{"formula": "cubic Sc2O3", "sg": "Ia-3", "case": "Zr on Sc's site next to interstitial H, charge 0, on the Sc site with 6 O at 2.08 to 2.16 Å", "xc": "r2SCAN", "remark": "such values missed their lab check, which had only other elements", "Sc 2p binding-energy shift from the defect-free crystal in the initial-state approximation (average of 2 atoms 2.7 Å from the defect center) [eV]": 0.11, "Sc 2p initial-state CLS (binding-energy scale, perfect-crystal reference) of one atom at a distance of 2.9 Å from the defect centre [eV]": 0.19, "Sc 2p initial-state CLS (binding-energy scale, perfect-crystal reference) of one atom at a distance of 3.3 Å from the defect centre [eV]": 0.02, "Sc 2p initial-state CLS (binding-energy scale, perfect-crystal reference) of one atom at a distance of 3.6 Å from the defect centre [eV]": -0.06, "Sc 2p initial-state CLS (binding-energy scale, perfect-crystal reference) of one atom at a distance of 4.2 Å from the defect centre [eV]": 0.17, "Sc 2p initial-state CLS (binding-energy scale, perfect-crystal reference) of one atom at a distance of 5.1 Å from the defect centre [eV]": -0.19}